With DFT-r2SCAN, we obtain for an O atom (bonded to 1 In and 3 Zn; 2.65 Å from the defect) at an O vacancy holding one H (charge -1; as H on metal; the missing O was bonded to 1 In and 3 Zn; nearest metals Zn at 1.7 Å, Zn at 1.9 Å, Zn at 2.6 Å, In at 3.1 Å and Ga at 3.3 Å) in a-InGaZnO4 (remark: not checked against measurements; a learned potential made the glass; metals trap two of the electrons, and in HSE06 such forms are almost never as stable as charge +1; without the cell's charged background, about 0.2 eV higher per unit of positive charge; with the core hole its sign may differ) an initial-state ΔBE(O 1s) vs. the O mean in the defect-free film of -0.06 eV and an initial-state chemical shift of the O 1s XPS binding energy from the same atom's defect-free value of 0.43 eV.